First-principles data

(101) surface of α-cristobalite SiO2 with 4.9 Q³ silanols/nm², band of the O-H stretch of weakly hydrogen-bonded OH bonded to Si (one mode per cell) at the reacting site after the step O-H* + Hf(MeCp)2Me(OMe) → O-Hf(MeCp)2Me* + MeOH, in-plane cell area of 1.6 nm² by PBEsol (remark: not checked against measurements; the product may have lower forms) → infrared intensity (per cell, field normal to the surface) 7.0 km/mol
(2×1)-reconstructed Si(100) surface with each dimer atom capped by a single H, band of the antisymmetric Al-C stretch of CH3 bonded to Al (one mode per cell) at the reacting site after the step Si-H* + AlMe3 → Si-AlMe2* + CH4, in-plane cell area of 1.2 nm² by rev-vdW-DF2 (remark: not checked against measurements; the product may have lower forms) → infrared intensity (per cell, field normal to the surface) 0.1 km/mol